GGA-PBEsol gives La₂Mn₂O₃Te₂ in I4/mmm (-2.4% biaxial strain in the (100) plane, other dimensions held) a net magnetization of 0.00 μB/atom.
HSE predicts that HfSiO₄ in P4/nbm has a calculated minimum direct band gap of 5.741 eV.
BEEF-vdW predicts that Ag₂ZnGeS₂Te₂ in Fmm2 has a formation energy of -0.24 eV/atom.
HSE12 predicts that Pt₅Au in P4/mmm (-1.2% biaxial strain in the (001) plane) has an atomic volume of 15.5 Å3/atom.
r²SCAN gives Mg₂Hg₂SSe₃ in P3m1 a harmonic average of the effective mass of holes over crystal directions of 0.219 m0.
HSE gives SrCu₂ in P6/mmm an incompressibility of 41 GPa.
RPA@r2SCAN gives TiPt3 in I4/mmm a formation energy of -0.84 eV/atom.
r2SCAN+D3(BJ) gives Ta₂HfSnSe₈ in C2/m a formation energy of -0.91 eV/atom.
r²SCAN predicts that MgAg2SnS4 in P-42m has an atomic volume of 23.9 Å3/atom.
r²SCAN predicts that TiRuIrAl in F-43m has a maximum phonon frequency at Γ (simulation cell) of 375.9 1/cm.
GGA-PBEsol predicts that MgCdPb₂P₄ in I-4 has a calculated band gap E_g of 0.00 eV.
HSE gives Rh₃CuGa₂ in P-3m1 a formation energy of -0.72 eV/atom.